formula & symmetry & case & method & remark & ω_max(Γ) [cm-1] \\
\hline
CdZnSeTe & I212121 & - & Stillinger-Weber (force field) & without LO-TO splitting & 302 \\
AlPO2S2 & P1 & - & PBEsol & without LO-TO splitting & 1025 \\
HgPb3Se3Te & R3m & - & r2SCAN & without LO-TO splitting & 166 \\
MgSnSbBi & R3m & - & PET-OMat-S (machine-learned potential) & without LO-TO splitting & 246 \\
Co2SbAsS2 & P21 & uniaxial strain ∥ [001]: +2% & PBEsol & without LO-TO splitting & 380 \\
LiNaHgF6 & P312 & - & SevenNet-0 (machine-learned potential) & doubtful: it relaxed to a cell whose proportions differ from the given one's by over 8%; without LO-TO splitting & 321 \\
211 MAX phase Ta2AlC & - & +1.2% (10-10) biaxial strain & HSE06 & without LO-TO splitting & 697 \\
Mg2Zr2Ga & I4/mmm & - & PBEsol & without LO-TO splitting & 235 \\
K2MoO2S2 & C2/c & - & r2SCAN & without LO-TO splitting & 881 \\
Na4IrO4 & C2/m & - & MACE-MPA-0 (machine-learned potential) & without LO-TO splitting & 682 \\
BaCuAs & P-6m2 & - & PET-OMat-S (machine-learned potential) & without LO-TO splitting & 167 \\
GaPSSe3 & P1 & (001) plane strained biaxially by +1.5%, remaining dimensions unchanged & PBEsol & without LO-TO splitting & 498 \\
Cu5Ag & P-6m2 & - & PET-OMAD-S (machine-learned potential) & without LO-TO splitting & 249 \\
Cu2Al3 & P-3m1 & - & EAM (force field) & without LO-TO splitting & 402 \\
Sn7Sb & I-42m & cell parameters taken from Sn7Ge & PBEsol & without LO-TO splitting & 154 \\
Ca4Bi2O & I4/mmm & - & PBEsol & without LO-TO splitting & 313 \\